{"formula": "(001)-oriented Bi4ScMg2Ba2 surface", "sg": "C2/m", "case": "14.4-Å-thick slab", "xc": "DFT (PBEsol)", "DOS near E_F (about ±0.2 eV) [states/eV per atom]": 0.170}
{"formula": "Co3MoSi3Ge", "sg": "P1", "xc": "DFT (PBEsol)", "E_form [eV atom⁻¹]": -0.4}
{"formula": "(11-20)-oriented NiAs-type MgSe surface", "case": "11.5-Å-thick slab", "xc": "HISS+SOC", "ionisation energy [eV]": 6.7}
{"formula": "SrMoF6", "sg": "R-3", "case": "In substituting for Mo, 1 in 4", "xc": "DFT (PBEsol)", "DOS near E_F (about ±0.4 eV) [states/eV per atom]": 0.383, "spin polarisation of the electronic states near the Fermi level [%]": 99.30, "total magnetic moment per cell [μ_B]": 5, "largest atomic spin magnetic moment [μ_B]": 1.001}